DFT results

[r²SCAN molecular dynamics] aminated monoclinic HfO2(001), with 3.8 bridging NH2 and 3.8 bridging OH per nm², after adding 3.8 HF per nm², one impact of a neutral 50 eV Ar atom, incident along the normal, on a line that passes 0.12 Å from F 0.3 Å above the top and 1.94 Å from Hf 0.8 Å below the top, slab at 0 K (remark: the total energy wasn't well conserved; one trajectory, not a mean): greatest recoil energy of any of the slab's O atoms = 17.55 eV, greatest recoil energy of any of the slab's Hf atoms = 1.58 eV, greatest recoil energy of any of the slab's N atoms = 0.35 eV, greatest recoil energy of any of the slab's H atoms = 0.34 eV, greatest recoil energy of any of the slab's F atoms = 26.69 eV